First-principles data

isolated slab with 10 metal-atom layers built from bulk P42/nmc HfO2 in the (101) orientation, indexed on a 3.6 × 3.6 × 5.2 Å cell, bare; r²SCAN+rVV10 (remark: not checked against measurements); mean bond length in cation layer 1 (counted from the surface, mean of both faces): 2.154 Å; mean bond length in cation layer 2 (counted from the surface, mean of both faces): 2.148 Å; mean bond length in cation layer 3 (counted from the surface, mean of both faces): 2.147 Å; mean bond length in cation layer 4 (counted from the surface, mean of both faces): 2.144 Å; mean bond length in cation layer 5 (counted from the surface, mean of both faces): 2.143 Å
Si(111), with one H on each top Si atom, etch step (*Si)2SiCl2 → the surface without it + SiCl2(g) (SiCl2 leaving; once the site has reacted with 1 HCl), 1.15 nm² cell; transition-state theory on HSE06-D3(BJ)//r²SCAN+rVV10 (remark: r2SCAN+rVV10 missed its lab check on barriers; the products lie above the transition state; the saddle may be that of another motion); log10 of the rate constant of crossing the barrier in s⁻¹ (25 °C): -32.8; log10 of the rate constant of crossing the barrier in s⁻¹ (250 °C): -12.1; log10 of the rate constant of crossing the barrier in s⁻¹ (600 °C): -1.1
rutile TiO2/ZrO2 (110) superlattice, 2 and 1 cation planes in turn, stress-free, space group P-1, the ideal rutile cell's axes a ≤ b; PBEsol (remark: the same calculation in r2SCAN+rVV10 missed its lab check; the rutile cell can't hold a distortion that may lower it; undoped rutile TiO2 comes out much too soft); soft-mode frequency along a: 143 cm-1; soft-mode frequency along b: 143 cm-1; soft-mode frequency along c: 89 cm-1; soft-mode share of the ionic permittivity along a: 0.46; soft-mode share of the ionic permittivity along b: 0.56; soft-mode share of the ionic permittivity along c: 0.15
butanal adsorbed on bare α-MoO3(010), coverage 0.77 per nm², intact; HSE06-D3//r²SCAN+rVV10; adsorption energy (negative if bound): -0.40 eV
B-Nb2O5 (C2/c), Ca on Nb's site; r²SCAN; Bader charge of the Ca atom (defect charge -1): 1.60 e; Bader charge of the Ca atom (defect charge -3): 1.60 e
α-Al2O3 (R-3c), nearest-neighbor Cl(O)–V(Al) pair, charge -1, spin 1/2, about C1 symmetry; r²SCAN on HSE06 geometries; net spin on all the Al atoms: -0.01 electrons; net spin on all the Cl atoms: 0.07 electrons; net spin on all the O atoms: 0.93 electrons
single gas-phase pair of neutral B and S atoms, lowest electronic state found, spin-unrestricted; scalar-relativistic r²SCAN; expectation value of S² (0.3 Å apart): 0.75; expectation value of S² (0.35 Å apart): 0.75; expectation value of S² (0.4 Å apart): 0.75; expectation value of S² (0.45 Å apart): 0.75; expectation value of S² (0.5 Å apart): 0.75; expectation value of S² (0.6 Å apart): 0.75
La4C5Cl2 (C2/m), r2SCAN structure, axes b < c < a; r²SCAN + Boltzmann transport with a constant mean free path (remark: not checked against measurements); transverse orbital magnetoresistance Δρ/ρ (averaged over three axes, with field times mean free path at 100 T nm): 5.9 %; transverse orbital magnetoresistance Δρ/ρ (averaged over three axes, with field times mean free path at 1000 T nm): 100 %; longitudinal orbital magnetoresistance Δρ/ρ (averaged over three axes, with field times mean free path at 100 T nm): 3.0 %; longitudinal orbital magnetoresistance Δρ/ρ (averaged over three axes, with field times mean free path at 1000 T nm): 38 %
gaseous Zn(C2H5)(hfac), 10 Pa in 100 Pa of N2, hfac: hexafluoroacetylacetonate; unimolecular rate theory on CCSD(T)//PBE0-D3(BJ) (remark: the same calculation in ωB97M-V missed its lab check on main-group rates); log10 of the total one-step unimolecular decomposition rate in s⁻¹ (100 °C): -15.2; log10 of the total one-step unimolecular decomposition rate in s⁻¹ (200 °C): -9.3; log10 of the total one-step unimolecular decomposition rate in s⁻¹ (300 °C): -5.5; log10 of the total one-step unimolecular decomposition rate in s⁻¹ (400 °C): -2.6; temperature at which the total one-step unimolecular decomposition rate reaches 0.01 s⁻¹: 425 °C
B3-type Al0.75Sc0.25N with La at 4.17% cation-site occupancy, stress-free, one quasi-random Al34Sc12La2N48 cell; r²SCAN (remark: not checked against measurements); energy relative to the wurtzite phase: 111.3 meV per formula unit
4H-SiC (space group P6₃mc) in which Sn replaces 6.25% of the Si atoms (3.0×10²¹ cm⁻³), periodic array of neutral dopants, site beside 4 C (hexagonal), at the undoped r2SCAN lattice, site symmetry 3m, no spin-orbit coupling; LAK on r²SCAN geometries (remark: not checked against measurements; another form is close in energy, and other methods may prefer it); shift on doping of the fourth-lowest level into which the conduction band edge splits: 0.328 eV; spectral weight of the fourth-lowest level into which the conduction band edge splits: 8 %
glassy Si2N2O, reaction Si-N + NH3 → Si-NH2 + H-N of one molecule with one Si-N bond, at one 1.69 Å bond picked as typical, with the attacked Si bonded to 1 O and 3 N, and the leaving N to 3 Si at angles of 90° and 156° to the bond, in the product; r²SCAN+rVV10 (remark: a learned potential made the glass; other bonds change too; the attacked bond doesn't fully break); Bader charge of the attacked Si: 3.13 e; Bader charge of the leaving N: -2.07 e; Bader charge of the molecule's N: -1.64 e; Bader charge of the transferred H: 0.48 e
Ti in place of one Al atom in the top plane of the Al/Sc-terminated Al3Sc(111) surface; BEEF-vdW on rescaled rev-vdW-DF2 geometries (remark: the same calculation in rev-vdW-DF2 missed its lab check on pure metals; not fully relaxed; magnetic, but relaxed without spin); substitution energy (Ti taken from solid Ti, Al returned to solid Al): 0.94 eV; segregation energy (from the like site 4.9 Å deep, negative if this site is favored): 0.10 eV
the reaction SiICH3* → CH3* + SiI* on Si-terminated C54-TiSi2(111); harmonic transition-state theory on rev-vdW-DF2 (remark: this method missed its lab check on barriers); log10 of the forward rate constant in s⁻¹ (200 °C): -0.4; log10 of the forward rate constant in s⁻¹ (300 °C): 2.0; log10 of the forward rate constant in s⁻¹ (400 °C): 3.7; log10 of the backward rate constant in s⁻¹ (300 °C, per site at unit coverages): 5.3
O-precovered Ru(0001) (0.25 ML, hcp sites, 2×2), C atom (in C7H9Ru; bonded to 3 H and C) of the adsorbed product of the step Ru(EtCp)2 → Ru(EtCp)* + EtCp*, coverage 0.99 per nm²; r²SCAN ΔSCF on r²SCAN+rVV10 geometries (remark: its lab check passed, but had no case like this; the product may have lower forms); core-level C 1s binding energy (from the Fermi level, calibrated to one measured line): 284.95 eV
gaseous Cr(PF3)3, name: tris(trifluorophosphine)chromium; ωB97M-V//ωB97X-D3(BJ) (remark: not checked against measurements; a ground state's spin is unsure); vertical ionization energy: 7.02 eV; adiabatic ionization energy: 5.81 eV; vertical electron affinity: 1.34 eV; adiabatic electron affinity: 1.73 eV; anion vertical detachment energy: 2.11 eV